DFT results

We ran DFT-r2SCAN on an O atom (bonded to 1 In and 3 Ga; 2.85 Å from the defect) at interstitial H (charge -1; as H on metal; nearest metals Ga at 1.7 Å, In at 1.8 Å, Ga at 2.3 Å, In at 2.8 Å and Ga at 3.6 Å) in non-crystalline In-Ga oxide of metal composition In:Ga = 1:5 (remark: not checked against measurements; a learned potential made the glass; usually not the lowest form at this charge; without the cell's charged background, about 0.2 eV higher per unit of positive charge; with the core hole its sign may differ) and found that its initial-state O 1s core-level shift (CLS) from the mean O binding energy in the defect-free film is 0.21 eV and its ΔEB(O 1s, initial state) with respect to the same site in the defect-free cell is -0.07 eV.

We ran PBEsol on r²SCAN geometries on vacancy-mediated migration of Y in vanadium(III) nitride (VN) (#187) (replacing vanadium, with a vanadium-site vacancy as its partner) (remark: not checked against measurements; a structure wasn't relaxed in its final electronic state; activation energies built on it missed their lab check) and found that its migration energy in the (001) plane is 3.13 eV, its upper bound on the 3D migration barrier is 3.41 eV and its highest saddle-point energy for solute jumps, relative to the most stable solute–vacancy pair is 1.25 eV.

When an O atom (bonded to 1 In, 1 Ga and 2 Zn at 1.86 to 2.25 Å) in amorphous In-Ga-Zn oxide (In:Ga:Zn = 1:1:4) (defect-free, quenched sample 5) is calculated with LAK on r²SCAN geometries (remark: such values missed their lab check; a learned potential made the glass; the sign means little, as η is near 1), the C_Q (e²qQ/h) of ¹⁷O is 1.57 MHz.

We ran r²SCAN ΔSCF on r²SCAN+rVV10 geometries on a Ta atom (in C10H31N5Ta, which has no bond to the surface; bonded to 5 N) of reacted Ta(NMe2)5 (turned into C10H31N5Ta (with H from the slab, with no bond to the surface)) on (0001)-oriented β-Si3N4 with surface concentrations of 6.0 × 10¹⁴ OH/cm² and 6.0 × 10¹⁴ NH/cm² (coverage 0.67 × 10¹⁴ cm⁻²) (remark: its lab check passed, but had no case like this; the surface is metastable, as it has a lower form; its calibration, in a metal, may not carry over; other products may be lower; less sure for a transition metal in a compound) and found that its Ta 4f7/2 binding energy (referenced to the vacuum level of the adsorbate-free surface, calibrated to one measured line) is 30.96 eV.

When an O atom (of a hydroxyl; neighbours Ga at 1.97 Å (which has 4 O), In at 2.14 Å (5 O), Zn at 2.47 Å (4 O); H at 0.981 Å; 0.98 Å from the defect) at interstitial H (charge +1; as a hydroxyl; nearest metals Ga at 2.4 Å, In at 2.7 Å, Zn at 2.9 Å, In at 2.9 Å and Zn at 3.2 Å) in reduced-density amorphous InGaZnO4 (ρ = 4.75 g cm⁻³) is calculated with r²SCAN with a full core hole (remark: such values missed their lab check; a learned potential made the glass), the E_onset(with defect) − E_onset(without defect) for the same atom's O K-edge absorption is 2.58 eV and the defect-induced shift of the same atom's O K-edge absorption centroid is 0.89 eV.

We ran rev-vdW-DF2//r²SCAN+rVV10 on ClF3 on the (111) face of fluorinated bixbyite In2O3 with 3.4 bridging F/nm² (coverage 0.56 per nm², reacted: split into FCl (on O) and 2 × F (on In), 2 Cl-F bonds opened) (remark: not checked against measurements; other products may be lower) and found that its reactive adsorption energy from the gas (negative if exothermic) is -2.40 eV.

When Si–O bond cleavage in the silicon oxynitride cluster model Si(OH)3-OSi(NH2)3 by F⁻ in aqueous solution (3 extra explicit H2O, [etchant] = 1 M, associative pathway) is calculated with PBE0-D3(BJ)/SMD//B3LYP-D4 (remark: this method missed its lab check), the ΔG‡ at 25 °C (maximum rise in G from the reactants or any prior minimum) is 58.3 kJ/mol and the log10 of the Eyring rate constant per bond (s⁻¹) at 25 °C and 1 M etchant is 2.6.

We ran r²SCAN+rVV10 on a free-standing (10-10) film of 6 cation layers cut from wurtzite (P63mc) GaN (2×1 cell, bare, doped with 1 Sc for Ga per 33 Å² cell, dopants in the middle layers) (remark: not checked against measurements) and found that its dopant-induced mean bond-vector change of cation layer 1 (counted from each surface and averaged over both faces) is 0.01 Å, its dopant-induced mean bond-vector change of cation layer 2 (counted from each surface and averaged over both faces) is 0.03 Å and its dopant-induced mean bond-vector change of cation layer 3 (counted from each surface and averaged over both faces) is 0.05 Å.

We ran DFT-r2SCAN on wurtzite-type GaN with calcium substituted on 12.5% and tin on 12.5% of the cation sites (zero stress, one Ga36Ca6Sn6N48 SQS supercell, coherent switching path through the planar layered-hexagonal structure) (remark: the same calculation in r2SCAN+rVV10 missed its lab check; real films switch at far lower fields) and found that its intrinsic coercive field from the maximum slope of the switching path, forward is 32.7 MV/cm and its ideal coercive field from the steepest point of the switching energy profile, backward is 31.6 MV/cm.

When an H atom (of a hydroxyl; nearest O at 0.987 and 1.83 Å; its O has Zn at 1.99 Å (which has 4 O), Zn at 2.13 Å (4 O), Zn at 2.16 Å (5 O)) at interstitial H (charge +1; as a hydroxyl; nearest metals Zn at 2.3 Å, Zn at 2.5 Å, Zn at 2.5 Å, Zn at 2.6 Å and Ga at 2.8 Å) in amorphous In-Ga-Zn oxide (In:Ga:Zn = 2:1:3) is calculated with DFT-r2SCAN (remark: such values missed their lab check, which had only other elements; a learned potential made the glass), the NQCC C_Q for ²H is 0.232 MHz and the quadrupolar asymmetry parameter ηQ is 0.01.

When the product complex for the gas-phase ligand-exchange reaction InHCl2 + AlH3 → InH2Cl + AlH2Cl (spin-zero state) is calculated with ωB97X-D3(BJ), the Al-Cl bond distance (bond that forms during the reaction) is 2.10 Å and the aluminum-chlorine bond order from Mayer analysis for the bond that the reaction forms is 1.16.

We ran B3LYP-D4/C-PCM on H3PO4-induced rupture of the Zn–O bond of Zn(OH)(H2O)2–OGa(OH)2(H2O) in aqueous medium (cluster representing an oxide of In, Ga, Zn or Sn, like IGZO or ITO) (1 M etchant, 3 more waters treated explicitly, bond from the metal to the incoming group forms first) (remark: this method missed its lab check; the metal has fewer neighbors than in many solids, so may react far more easily than its film; the metal may hold too few waters; ωB97M-V's barriers on metals are below measured ones; forms with a further bridge, which can be much lower, were left out) and found that its Gibbs free energy increase at 25 °C between the two points that define the ωB97M-V barrier is 18.9 kJ/mol.

We ran DD-r²SCAN on a nearest-neighbor Al(Si)–V(O) pair in sinoite (disilicon dinitride oxide) (ground-state configuration in each charge state) (remark: not checked against measurements) and found that its minimum principal component of the elastic dipole tensor, charge state -1, Fermi level at the valence band maximum (positive for expansion) is -4.7 eV, its intermediate principal component of the defect elastic dipole in charge state -1, Fermi energy at the valence-band maximum, positive for a defect that expands the host is 2.3 eV and its largest eigenvalue of the defect force-dipole tensor at charge -1, with the Fermi level at the valence band edge (positive when the defect expands the lattice) is 5.6 eV.

We ran r²SCAN+rVV10 on the etch step SF4(g) → F (on 1 Al) + SF3 (on 1 O) (SF4 breaking its S-F bond) on unterminated a-Al2O3 slab (simulation cell of 1.11 nm²) (remark: one patch of a glass that a learned potential made) and found that its vibrational zero-point correction to the product energy with respect to the infinitely separated reactants is 0.03 eV.

We ran rev-vdW-DF2 on diffusion of the interstitial H along the coincidence interface of C54 TiSi2(001) with two sheets of graphene (matched at 1:4 surface cells, rotated by 0.1°, graphene strained by -2.8% and -3.4%, with a the shortest axis and c the longest) (remark: the same calculation in r2SCAN missed its lab check; an idealized interface) and found that its E_seg relative to the same defect in bulk TiSi2 (negative = bound) is -0.68 eV.

When an O atom (bonded to 2 Ga and 1 Zn; 1.60 Å from the defect) at interstitial H (charge +1; as a hydroxyl; nearest metals Ga at 2.3 Å, Zn at 2.4 Å, Ga at 2.5 Å, Ga at 2.5 Å and Zn at 2.6 Å) in non-crystalline Ga-Zn oxide of metal composition Ga:Zn = 2:1 is calculated with DFT-r2SCAN (remark: such values missed their lab check; a learned potential made the glass; the sign means little, as η is near 1), the C_Q (e²qQ/h) of ¹⁷O is -3.80 MHz and the quadrupolar asymmetry parameter ηQ is 0.95.

We ran LAK on r²SCAN geometries on GaAlAs2 (P-4m2) with Se on 6.25% of the As sites (1.4×10²¹ cm⁻³) (ordered alloy, periodic array of neutral dopants, at the undoped r2SCAN lattice, no spin-orbit coupling) (remark: not checked against measurements) and found that its energy of the lowest split conduction-band-edge level in the doped crystal relative to the undoped edge is -0.175 eV, its Bloch spectral weight of the lowest-lying level of the split CB edge is 48 %, its conduction band edge shift ΔEc on doping (second-lowest split level) is -0.062 eV and its spectral weight (split conduction band edge, 2nd-lowest level) is 50 %.

We ran non-spin-polarized r²SCAN+rVV10//rev-vdW-DF2 in VASP on the reaction Si3H8* + F* → SiH3SiH2SiH2* + HF* on C49-TiSi2(021) (remark: the same calculation in rev-vdW-DF2 missed its lab check; these minima needn't be the lowest) and found that its forward activation energy from the local minimum immediately preceding the transition state is 1.215 eV and its barrier of the reverse reaction from the nearest minimum on the product side of the transition state is 1.662 eV.

When a Gd(In) center in zinc-blende indium monoarsenide (#216) (electrically neutral) is calculated with HSE06 (partly with r²SCAN force constants) + T-matrix and Boltzmann transport (remark: the same calculation in r2SCAN missed its lab check), the κph (T = 300 K, n_def = 1 × 10¹⁷ cm⁻³) is 27.2 W/mK, the 300 K lattice thermal conductivity at a defect density of 1E18 cm-3 is 26.5 W/mK, the lattice thermal conductivity (LTC) with 1 × 10^19 defects/cm^3 at room temperature is 22.2 W/mK, the κ_latt(300 K) at a defect concentration of 1×10²⁰ cm⁻³ is 13.7 W/mK and the phonon thermal conductivity at room temperature and a defect density of 1 × 10²¹ cm⁻³ is 6.72 W/mK.

We ran ωB97M-V/C-PCM//B3LYP-D4 on H3O⁺-assisted cleavage of the Si–N bond by HF in water for the SiF3-NHCH3 cluster model of SiCN (with 3 extra waters treated explicitly, 1 mol L⁻¹ preassembled etchant, via an associative path other than the lowest path identified) (remark: this method missed its lab check; ωB97M-V's Si-N barriers are far below those from measured etch rates) and found that its ΔG‡ at 25 °C (maximum rise in G from the reactants or any prior minimum) is 77.9 kJ/mol.

We ran DFT-r2SCAN on a Pt(Ti) center in titanium diboride (TiB2) (#191) (remark: not checked against measurements; may not be converged with the cell's size) and found that its heat of solution of platinum (references: bulk Pt and bulk Ti) is 6.12 eV.

We ran r²SCAN+rVV10 on the band of the Si-O stretch of OH bonded to Si (mixed with the motion of the slab's own bonds; bend of OH bonded to Si; 6 modes per cell) at the reacting site before the step O-H* + O-MoCl4* → (O)2MoCl3* + HCl (earlier: MoCl5 binds at O-H and loses Cl as HCl) on amorphous SiO2 with 4.1 OH per nm² (1.5 nm² cell) (remark: one small patch, and a learned potential made the glass) and found that its contribution of the assigned motion to the band is 54 %.

When a Mn(Si) center in 3C-carborundum (#216) (total magnetic moment 2 μB for q = +1 and 3 μB for q = 0) is calculated with DD-r²SCAN, the ΔQ (+1/0) is 0.82 amu^½ Å and the maximum displacement of any atom between the q = +1 and q = 0 geometries is 0.07 Å.

We ran LC-ωPBE-D3(BJ)/SMD//B3LYP-D4 on the aqueous oxidation of the Si-Si bond of SiH(OSiH3)(SiH3)-SiH3 (a cluster model of silicon's native oxide) by peracetic acid with HF (3 further explicit waters, etchant at 1 mol/L, its parts already together, multistep oxidation) (remark: this method missed its lab check) and found that its ΔG‡ at 25 °C (maximum rise in G from the reactants or any prior minimum) is 106.2 kJ/mol and its log10 of the pseudo-first-order Eyring rate constant per bond in s⁻¹ at 25 °C and 1 mol/L preassociated etchant is -5.8.